Computed values

TM gives Ti3Ru3BP2 (P-62m) (on the lattice of Sc3Ru3BP2) a DOS within ~0.2 eV of E<sub>F</sub> of 0.951 states/eV per atom.
HISS predicts that Ga<sub>2</sub>AuAgSe<sub>4</sub> (I-4) has a calculated energy band gap of 1.29 eV.
PET-MAD-S 1.6 (machine-learned potential) gives Th4N4BrCl3 (I4mm) an isotropic aggregate V<sub>S</sub> of 2.277 km s⁻¹ and a θ<sub>D</sub>^el of 277.0 K.
DFT (r2SCAN) gives Ga<sub>3</sub>AlZn<sub>4</sub>Y<sub>2</sub> (C222) an average volume per atom of 17.9 Å³ per atom.